Calculated properties

Crystal & Symmetry & Case & Method & Remark & Result \\
\hline
clean Mo(110) surface & - & surface Mo atom (bonded to 10 Mo, and to F of the adsorbate; 0.1 Å above the adsorbate-free surface's top heavy atom; one of 3 alike) beside intact adsorbed HfF4, 0.89 nm⁻² coverage & r2SCAN ΔSCF on r2SCAN+rVV10 geometries & its lab check passed, but had no case like this & Mo 3d5/2 binding energy (referenced to the Fermi level, calibrated to one measured line) 227.98 eV; Mo 3d5/2 chemical shift referenced to the substrate's own Mo 3d5/2 line 0.09 eV; initial-state contribution to the Mo 3d5/2 core-level shift relative to the substrate peak 0.24 eV; ΔBE_final(Mo 3d5/2) vs. substrate peak -0.15 eV \\
diamond (Fd-3m) with N on 0.781% of the C sites (1.4×10²¹ cm⁻³) & - & periodic array of neutral dopants, at the undoped r2SCAN lattice, site symmetry 3m & r2SCAN & not checked against measurements & computed bandgap shift caused solely by the dopants' lattice strain -0.005 eV \\
atomic O adsorbed on β-Si3N4(0001) with 6.0 NH2 and 6.0 NH per nm² & - & coverage 0.67 per nm² & r2SCAN+rVV10 & at best metastable, as a reacted form is lower in r2SCAN+rVV10 & q_ads (Bader, net) -0.74 e; vacuum level shift upon adsorption 0.37 eV; absolute value of the Hirshfeld magnetic moment on the adsorbate 0.00 μ_B \\
Zr-doped wurtzite AlN with Zr on 12.5% of cation sites and charge-compensating vacancies on 4.17% of cation sites & - & zero stress, one Al40Zr6N48 special quasirandom structure (SQS) & LDA & not checked against measurements & lattice constant a 3.168 angstrom; c 4.919 angstrom \\
bare TiN(100) & - & reaction [C2H3O2]* + MoOF4 → F* + [C2H3O2]MoOF3* at a full inhibitor layer of acetic acid (bound by AcOH → C2H3O2* + ½ H2; 5.6 per nm²), 1.78 nm² cell, gas at 10 Pa & transition-state theory on rev-vdW-DF2//r2SCAN+rVV10 & not checked against measurements; each molecule is taken to wait as the bound ion; its electronic state is in doubt; the adsorbed precursor is ionized, so this holds only at about one per cell; the product can fall back, so it assumes a further step that takes 1 s; with estimated vibrations & log10 of the site-normalized net reaction rate in s⁻¹ at 250 °C, with competing channels neglected -6.7; log10 of the site-normalized net reaction rate in s⁻¹ at 400 °C, with competing channels neglected -8.4; log10 of the site-normalized net reaction rate in s⁻¹ at 550 °C, with competing channels neglected -9.4 \\
Ru(C2H5)Cp(CO)2 adsorbed on Ru(0001) precovered with 7.5 O per nm² & - & slab area 1.59 × 10⁻¹⁴ cm² per cell & rev-vdW-DF2 & this method missed its lab check on clean surfaces; an adsorbed state may be short-lived & adsorption energy, with more negative values meaning stronger binding -1.79 eV; change in adsorbate binding energy from the clean surface (positive = weakened, negative = strengthened) 1.02 eV \\
amorphous In-Ga-Zn oxide (In:Ga:Zn = 2:1:1) & - & O atom (bonded to 2 In, 1 Ga and 1 Zn; 2.97 Å from the defect) at an O vacancy holding one H (charge -1; as H on metal; the missing O was bonded to 3 In and 1 Zn; nearest metals Ga at 1.6 Å, In at 1.7 Å, In at 2.4 Å, Zn at 3.0 Å and In at 3.6 Å) & r2SCAN & such values missed their lab check; a learned potential made the glass; metals trap two of the electrons, and in HSE06 such forms are almost never as stable as charge +1; the sign means little, as η is near 1 & ¹⁷O QCC (C_Q) 1.70 MHz; EFG asymmetry parameter η 0.98 \\
a-In–Ga–Zn–O with cation ratio In:Ga:Zn = 2:2:1 & - & In atom (bonded to 5 O; 3.89 Å from the defect) at interstitial H (charge -1; as H on metal; nearest metals In at 1.8 Å, Ga at 1.9 Å, Zn at 3.3 Å, In at 3.4 Å and In at 3.4 Å) & r2SCAN & such values missed their lab check, which had only other elements; a learned potential made the glass; usually not the lowest form at this charge; includes a lasting rearrangement of the glass & ¹¹⁵In C_Q 152 MHz; EFG asymmetry parameter η 0.50 \\
amorphous SiO2 with 4.1 OH per nm² & - & reaction O-H* + RuO4 → O-RuO3(OH)* at a full inhibitor layer of CF3COOH (bound by CF3COOH + OH* → C2O2F3* + H2O; 3.4 per nm²), less one molecule per cell,, 1.45 nm² cell, gas at 10 Pa & transition-state theory on ωB97M-V//r2SCAN+rVV10 & not checked against measurements; its electronic state is in doubt; one patch of a glass that a learned potential made; the slab has a lower form; with estimated vibrations & log10 kr (reverse reaction, kr in s⁻¹) at 250 °C 10.7 \\
surface reaction Ta(CH3)3Cl2* → Ta(CH3)2Cl2* + CH3* on the N termination of ε-phase TaN(10-11) & - & - & harmonic transition-state theory on optB88-vdW//rev-vdW-DF2 & the same calculation in rev-vdW-DF2 missed its lab check on barriers; it probably has a faster way to split; further bonds break past the saddle & log10 of the forward rate coefficient in s⁻¹ at 200 °C 12.9; log10 of the forward rate coefficient in s⁻¹ at 300 °C 12.9; log10 of the forward rate coefficient in s⁻¹ at 400 °C 12.9; log10(k_rev/s⁻¹) at 300 °C, per site at unit coverages 2.9; reactive sticking coefficient at 300 °C (log10) 0.0 \\
amorphous In-Ga-Zn oxide (In:Ga:Zn = 1:3:6) & - & Zn atom (bonded to 3 O; to 4 O without the defect; 2.29 Å from the defect) at an O vacancy holding one H (charge +1; as H on metal; the missing O was bonded to 1 In, 1 Ga and 1 Zn; nearest metals Ga at 2.0 Å, Zn at 2.3 Å, In at 2.7 Å, Zn at 3.3 Å and Zn at 3.5 Å) & r2SCAN & such values missed their lab check; a learned potential made the glass; includes a lasting rearrangement of the glass & electric quadrupole interaction constant C_Q(⁶⁷Zn) 46.1 MHz; EFG asymmetry parameter η 0.64 \\
Zn_Sn point defect in suspended monolayer 1T-SnSe2 & - & - & rev-vdW-DF2 & a lower bound, as the guest's own compounds aren't counted; not checked against measurements & neutral defect formation energy under Sn-rich conditions, with μ_Zn referenced to hcp Zn 0.86 eV; neutral defect formation energy under Se-rich conditions, with μ_Zn referenced to hcp Zn 0.05 eV \\
Ni(CH2CHCH2)2(ads) on Ni(111) & - & - & detailed balance with unit sticking on optB88-vdW//rev-vdW-DF2 & the same calculation in rev-vdW-DF2 missed its lab check on binding energies & log10(k_des/s⁻¹) at 200 °C -3.2; log10(k_des/s⁻¹) at 300 °C 0.5; log10(k_des/s⁻¹) at 400 °C 3.0 \\
one Ag atom on free-standing monolayer InSe with one Se vacancy in the upper face & - & where it lands from above & r2SCAN+rVV10 & this method missed its lab check & height relative to the layer mid-plane (negative below) 2.84 angstrom \\
Cl-covered fluorite NiSi2(111) (Si-terminated substrate, 4.0 adatoms per nm², randomly placed and annealed) & - & sample mean, N = 2, first interlayer spacing as cut 0.78 Å to the next (Ni) layer, 151 Å² per surface cell & r2SCAN + Boltzmann transport & this method missed its lab check on pure metals; the samples are probably one ordered structure & fraction of drift momentum lost in surface scattering, 1 - p (0 if specular) 0.589; one surface's contribution to (ρ − ρ0)d in a thick film 17.87 μΩ cm nm \\
C–S pair (neutral atoms, isolated) & - & lowest electronic state found, relative to the separated-atom limit & scalar-relativistic ωB97M-V & not checked against measurements; the basis may hold a barely bound electron too tightly & interatomic potential energy U(r) at r = 0.15 Å 3815.3 eV \\
the gas-phase ion-pair formation e⁻ + Si(OH)3(OMe) → Si(OH)2(OMe)⁺ + OH⁻ + e⁻ & - & - & r2SCAN-D4//ωB97X-D3(BJ) & not checked against measurements & thermodynamic threshold (T = 0 K) 10.61 eV \\
gas-phase reaction TaCl4(NMe2) → TaHCl4 + MeN=CH2 & - & - & r2SCAN-D4//PBE0-D3(BJ) & not checked against measurements; the saddle lies below the separated products & ΔH^‡(298 K), single step 180.1 kJ/mol \\
LaAg2In & Fm-3m & r2SCAN lattice parameters and atomic positions & r2SCAN + Boltzmann transport with a constant mean free path & this method missed its lab check; the lattice has imaginary phonons at 295 K in one or more functionals & apparent carrier concentration from the magnitude of the mean Hall coefficient at 295 K 1.63 ×10²² cm⁻³; μ_Hall/ℓ (T = 295 K, MFP ℓ in nm) 2.02 cm²/Vs \\
wurtzite Al0.75Sc0.25N with Be on 2.08% of the cation sites and O on 2.08% of the anion sites & - & stress-free, one quasi-random Al35Sc12BeN47O cell, single domain & PBEsol & not checked against measurements & e33 2.39 C/m2; e31 -0.72 C/m2; e15 -0.26 C/m2; e31,eff of a substrate-clamped thin film -2.10 C/m2 \\
a free-standing (100) film of 4 cation layers cut from polar orthorhombic (Pca21) ZrO2 & - & polar axis c, bare & HSE06 on r2SCAN+rVV10 geometries & this method missed its lab check; it may have no barrier to the lower form; only metastable; the k-mesh can miss a band edge & IP (bulk VBM, higher-vacuum-level side) 8.84 eV; ionization energy from the bulk VBM at the surface with the lower vacuum level 8.46 eV \\
InGaZnO4 & P2/m & substitutional Cr impurity at the Ga site (Cr_Ga), cation-ordered structure, total magnetic moment 2 μB for q = +1 and 3 μB for q = 0 & DD-r2SCAN & - & E(+1/0) - E_VBM 2.24 eV; E_CBM - E(+1/0) 1.85 eV \\
Si(100)-(2×1) passivated with one Br per dimer atom (two per dimer) & - & etch step (*Si)2(*SiBr)SiBr + HBr(g) → (*Si)2SiBr2 + *SiHBr (HBr breaking the Si-Si dimer bond), periodic surface cell, 1.18 nm² in area & rev-vdW-DF2//r2SCAN+rVV10 & not checked against measurements & energy of adsorption before the reaction step (negative if bound) -0.17 eV; reaction energy from the separated reactants to the product 0.52 eV \\
Al-terminated θ-CuAl2(110) / 4 atomic planes of hcp Ti(0001) / Al-terminated θ-CuAl2(110) junction & - & bottom-up, matched 1:3:1 in-plane cells, ≤ 3.7% lattice strain, aligned close-packed directions & r2SCAN + Landauer transport & this method missed its lab check on sharp joins of pure metals; an idealized interface; may not be converged & ASR (area-specific resistance) 6.17 fΩ m²; mean electron reflection probability 84.7 %; area-normalised Landauer conductance, G/A 0.1372 ×10¹⁵ S/m² \\